Simulation summary

Task: estimate the DFT-PBEsol result for Bi substituting for Hf in Ba3ZrHf2O9 [P4/mmm] (1 in 4).
Answer: lattice parameter a 4.179 angstrom, unit-cell parameter c 12.66 angstrom, average distance from the impurity site to the 6 nearest atoms 2.216 angstrom and relative change in volume per atom 2.023 %

Task: estimate the DFT-PBEsol result for the point defect Au_{Zn} in Mg2ZnO3 [P-3m1] (1 in 4).
Answer: lattice parameter a 3.019 angstrom, unit-cell parameter c 7.476 angstrom, average distance from the impurity site to the 6 nearest atoms 2.301 angstrom and relative change in volume per atom 4.313 %

Q: What does DFT-PBE give for the point defect Si_{N} (site 5 of 8) in AlB3N4 [Cm] (6.25% Si)?
A: The lattice parameter a is 10.37 angstrom, the b-axis lattice constant is 2.733 angstrom, the unit-cell parameter c is 9.590 angstrom, the average distance from the impurity site to the 4 nearest atoms is 1.915 angstrom and the relative change in volume per atom is 6.017 %.

Q: What does DFT-PBE give for the point defect Mg_{Ga} (next to 1 As and 3 P) in InGa2PAs2 [P3m1] (1 in 8)?
A: The lattice parameter a is 4.106 angstrom, the unit-cell parameter c is 10.20 angstrom, the average distance from the impurity site to the 4 nearest atoms is 2.552 angstrom and the relative change in volume per atom is 0.683 %.

Q: What does DFT-r2SCAN give for Ga2Al3P5 [Cm]?
A: The lattice parameter a is 12.81 angstrom, the b-axis lattice constant is 3.866 angstrom, the unit-cell parameter c is 9.462 angstrom, the volumetric mass density is 3.056 g/cm³, the average nearest-neighbor distance is 2.365 angstrom and the β angle of the conventional unit cell is 119.5 deg.

Q: What does DFT-PBEsol give for InAlN2 [P3m1]?
A: The lattice parameter a is 3.307 angstrom, the unit-cell parameter c is 5.449 angstrom, the volumetric mass density is 5.464 g/cm³, the average nearest-neighbor distance is 1.953 angstrom and the shortest nearest-neighbor distance is 1.866 angstrom.

Q: What does DFT-PBEsol give for WMoN2 [P6_3/mmc]?
A: The lattice parameter a is 2.829 angstrom and the unit-cell parameter c is 11.41 angstrom.

Q: What does DFT (LDA) give for In3Al2P4As [Cm]?
A: The lattice parameter a is 6.997 angstrom, the b-axis lattice constant is 4.040 angstrom and the unit-cell parameter c is 16.68 angstrom.

Task: estimate the DFT-PBEsol result for the point defect Bi_{Pb} in PbF2 [Immm] (under +1.6% of biaxial strain in the (110) plane, 1 in 8).
Answer: lattice parameter a 4.086 angstrom, b-axis lattice constant 4.234 angstrom, unit-cell parameter c 5.987 angstrom, average distance from the impurity site to the 8 nearest atoms 2.432 angstrom and relative change in volume per atom -0.048 %

Q: What does DFT-PBEsol give for Na3BiO4 [Cmmm] (under -0.8% of biaxial strain in the (001) plane (on the ordered crystal's own axes))?
A: The lattice parameter a is 6.659 angstrom, the b-axis lattice constant is 9.331 angstrom and the unit-cell parameter c is 3.320 angstrom.

Q: What does DFT-PBEsol give for the point defect Cd_{In} in In2GaAlO6 [P-6m2] (1 in 6)?
A: The lattice parameter a is 3.297 angstrom, the unit-cell parameter c is 11.98 angstrom, the average distance from the impurity site to the 6 nearest atoms is 2.261 angstrom and the relative change in volume per atom is 0.638 %.

Task: estimate the r2SCAN+rVV10 result for the point defect P_{S} (site 3 of 3) in WMo3S3Te5 [P1] (1 in 6).
Answer: lattice parameter a 3.421 angstrom, b-axis lattice constant 5.887 angstrom, unit-cell parameter c 13.72 angstrom, average distance from the impurity site to the 3 nearest atoms 2.384 angstrom and relative change in volume per atom -0.975 %

Q: What does DFT-PBEsol give for L10 FePt?
A: The lattice parameter a is 2.686 angstrom, the unit-cell parameter c is 3.717 angstrom, the volumetric mass density is 15.54 g/cm³, the average nearest-neighbor distance is 2.657 angstrom and the shortest nearest-neighbor distance is 2.657 angstrom.
When FePt (P4/mmm) is measured, a = 2.719, c = 3.722 Å (CuAu type (L1_0), primitive tetragonal cell, c/a = 1.369). When FePt (tetraferroplatinum, tetragonal, P4/mmm) is measured, the density is 15.16 g/cm³.

Task: estimate the PBE+D3(BJ) result for the point defect Zn_{Ga} (site 7 of 8) in Ga8Te4Se3S [P3m1] (3.12% Zn).
Answer: lattice parameter a 3.918 angstrom, unit-cell parameter c 32.06 angstrom, average distance from the impurity site to the 4 nearest atoms 2.561 angstrom and relative change in volume per atom -0.610 %

Q: What does DFT-PBE give for Bi substituting for Nb (next to 3 C and 2 N) in Nb3VC2N2 [P-6m2] (8.33% Bi)?
A: The lattice parameter a is 3.664 angstrom, the unit-cell parameter c is 8.763 angstrom, the average distance from the impurity site to the 5 nearest atoms is 2.277 angstrom and the relative change in volume per atom is 3.232 %.

Task: estimate the DFT-PBEsol result for the point defect F_{O} (site 5 of 6) in HfZr3O8 [Pmm2] (1 in 16).
Answer: lattice parameter a 3.406 angstrom, b-axis lattice constant 7.693 angstrom, unit-cell parameter c 5.137 angstrom, average distance from the impurity site to the 2 nearest atoms 2.213 angstrom and relative change in volume per atom 1.774 %

Q: What does DFT-r2SCAN give for the point defect Na_{Pb} (site 3 of 3) in Pb6SeTe5 [P-3m1] (1 in 18)?
A: The lattice parameter a is 4.554 angstrom, the unit-cell parameter c is 22.49 angstrom, the average distance from the impurity site to the 6 nearest atoms is 3.203 angstrom and the relative change in volume per atom is -0.968 %.

Q: What does DFT-r2SCAN give for ZnHgTe2 [Cm]?
A: The lattice parameter a is 7.738 angstrom, the b-axis lattice constant is 13.42 angstrom, the unit-cell parameter c is 7.356 angstrom, the volumetric mass density is 6.799 g/cm³, the average nearest-neighbor distance is 2.694 angstrom and the β angle of the conventional unit cell is 90.01 deg.

Q: What does DFT-PBEsol give for Hf2TiCN2 [I4mm]?
A: The lattice parameter a is 3.157 angstrom and the unit-cell parameter c is 13.34 angstrom.

Q: What does DFT-PBEsol give for Sn2SiGeO8 [Immm]?
A: The lattice parameter a is 6.019 angstrom, the b-axis lattice constant is 6.367 angstrom, the unit-cell parameter c is 6.491 angstrom, the volumetric mass density is 6.224 g/cm³, the average nearest-neighbor distance is 1.863 angstrom and the mean nearest-neighbour (NN) distance of tin for a coordination number of 6 is 2.045 angstrom.

Task: estimate the DFT-r2SCAN result for the point defect Pd_{Cu} in Al2Cu [P-3m1] (1 in 9).
Answer: lattice parameter a 2.829 angstrom, unit-cell parameter c 6.204 angstrom, average distance from the impurity site to the 12 nearest atoms 2.718 angstrom and relative change in volume per atom 0.478 %

Q: What does DFT-PBEsol give for β-Si3N4 [P63/m]?
A: The lattice parameter a is 7.626 angstrom and the unit-cell parameter c is 2.910 angstrom.
Experimentally, it has a = 7.608, c = 2.911 Å (β (hP14)).

Task: estimate the DFT (LDA) result for the point defect Ti_{Ga} (site 3 of 4) in Ga2AlN3 [P3m1] (1 in 16).
Answer: lattice parameter a 3.138 angstrom, unit-cell parameter c 15.26 angstrom, average distance from the impurity site to the 4 nearest atoms 1.957 angstrom and relative change in volume per atom 0.593 %

Task: estimate the DFT-PBEsol result for a film, in (100) orientation, of WMoSi4 (about 8 Å thick ({001} on the underlying tetragonal axes)).
Answer: lattice parameter a 3.198 angstrom, b-axis lattice constant 6.396 angstrom, average nearest-neighbor distance 2.533 angstrom and thickness between the outermost atoms 6.308 angstrom